DFT results

Si-Si bond scission by OH⁻(aq) in Si(OSiH3)2(SiH3)-SiH3 (a molecular model of Si under native oxide), 3 further explicit waters, etchant at 1 mol/L, associative path / ωB97M-V/C-PCM//B3LYP-D4 (remark: this method missed its lab check) / Gibbs energy change ΔG for forming the prereaction complex from the separated reactants at 25 °C 43.0 kJ mol⁻¹ / Gibbs free energy of the first intermediate (adduct) relative to the separated reactants at 25 °C -2.7 kJ mol⁻¹ / G(TS2) − G(separated reactants) for the Si–Si bond-breaking step at 25 °C 0.6 kJ mol⁻¹ / ΔG(separated reactants → Int2) at 25 °C, with the bond cleaved and a new substituent on the central atom -24.6 kJ mol⁻¹ / Gibbs energy ΔG of transition state 3 (hydrogen transfer step) with respect to infinitely separated reactants at 25 °C -22.0 kJ mol⁻¹ / relative Gibbs energy of the post-reaction complex (25 °C, separated reactants as zero) -133.3 kJ mol⁻¹
a-InZnO (In:Zn = 1:1), random atom, defect-free / r2SCAN ΔSCF (remark: not checked against measurements; a learned potential made the glass) / O 1s BE shift vs. the defect-free film's O mean (average of 32 sites) -0.03 eV / XPS binding-energy shift of O 1s from the oxygen average in the defect-free film (lowest value among 32 sites) -0.39 eV / O 1s binding energy minus its mean over O atoms in the defect-free film, highest of 32 sites 0.49 eV / O 1s binding energy shift scatter (1σ, 32 sites) 0.27 eV / average O 1s BE shift for the 10 sites with 2 In and 2 Zn nearest neighbors (vs. the O mean in the defect-free film) 0.16 eV / average O 1s BE shift for the 9 sites with 3 In and 1 Zn nearest neighbors (vs. the O mean in the defect-free film) -0.13 eV
the reaction H2O* + I* → HI* + OH* on Ni-terminated δ-Ni2Si(100) (axes b < a < c) / r2SCAN+rVV10//rev-vdW-DF2 (remark: the same calculation in rev-vdW-DF2 missed its lab check) / activation barrier with respect to the separately adsorbed reactants 1.36 eV
amorphous form of InGaZnO4, O atom (bonded to 1 In, 1 Ga and 1 Zn; 2.22 Å from the defect) at interstitial H (charge -1; as a hydroxyl; nearest metals In at 2.5 Å, In at 2.5 Å, In at 2.6 Å, Zn at 2.9 Å and Ga at 3.1 Å) / HSE06 on r2SCAN geometries (remark: such values missed their lab check; a learned potential made the glass; metals trap two of the electrons, and in HSE06 such forms are almost never as stable as charge +1; includes a lasting rearrangement of the glass) / ¹⁷O quadrupolar coupling constant C_Q 4.60 MHz
a-Si3N4 with 4.3 NH2/nm² and 4.3 NH/nm², (1-ethyl-1,4-cyclohexadiene)(ethylbenzene)ruthenium adsorbed, 1.16 nm² cell / optB88-vdW//r2SCAN+rVV10 (remark: not checked against measurements; crowded by its periodic images; one patch of a glass that a learned potential made; the slab has a lower form) / adsorption energy for molecular (undissociated) adsorption, negative if favorable -1.17 eV
NO adsorbed on AlN(0001), with NH2 on three in four of the top Al atoms and NH3 on the rest, coverage 1.00 per nm², intact / r2SCAN+rVV10 (remark: not checked against measurements; the slab has an unscreened polarization field) / binding energy to the surface (negative if bound) -0.24 eV
K_ad on free-standing ML 2H-WSe2 / r2SCAN+rVV10 + SOC (remark: a shallow level, mostly set by the cell's size; depends on the cell's size; such values missed their lab check) / (+/0) defect level above the top of the valence band 1.07 eV / (+/0) defect level below the bottom of the conduction band 0.34 eV / (+1/0) charge transition level relative to the vacuum level -4.02 eV
SiClI* → SiCl* + I* on Co/Si-terminated CoSi(100) / r2SCAN+rVV10//rev-vdW-DF2 (remark: not checked against measurements; the slab's lower magnetic state isn't used) / reaction energy with each species adsorbed separately 0.09 eV
bare Cu(111) slab, O atom (bonded to Mo, and to 2 Cu of the surface) of intact adsorbed MoO2Cl2, coverage 1.14 per nm² / r2SCAN ΔSCF on r2SCAN+rVV10 geometries (remark: its lab check passed, but had no case like this; partly dissociated, with a bond stretched by over 18%; at best metastable, as a reacted form is lower) / O 1s binding energy (referenced to the Fermi level, calibrated to one measured line) 530.18 eV
cubic Y2O3 (Ia-3, No. 206), vacancy on the O sublattice, net spin 1 μB at charge +1 and 0 μB at charge 0 / DD-r2SCAN (remark: the host also self-traps holes; such values missed their lab check) / vertical emission energy for radiative capture of a hole by the defect in charge state 0 4.15 eV / vertical absorption energy for exciting a valence band electron to the defect at charge +1 5.74 eV
two-atom system of uncharged Mg and Tc in free space, lowest electronic state found, spin-unrestricted / scalar-relativistic r2SCAN / S² expectation value at an internuclear distance of 0.5 Å 0.89 / S² expectation value at an internuclear distance of 0.6 Å 0.88 / S² expectation value at an internuclear distance of 0.7 Å 1.91 / S² expectation value at an internuclear distance of 0.8 Å 3.80 / S² expectation value at an internuclear distance of 0.9 Å 1.01 / S² expectation value at an internuclear distance of 1 Å 0.76
the gas-phase reaction B(CF3)Cl2 → BCl2 + CF3 / a collision-limit estimate on ωB97M-V//PBE0-D3(BJ) (remark: not checked against measurements) / upper limit of log10 k∞ (k∞ in s⁻¹) at 200 °C -28.6 / upper limit of log10 k∞ (k∞ in s⁻¹) at 300 °C -20.4 / upper limit of log10 k∞ (k∞ in s⁻¹) at 400 °C -14.6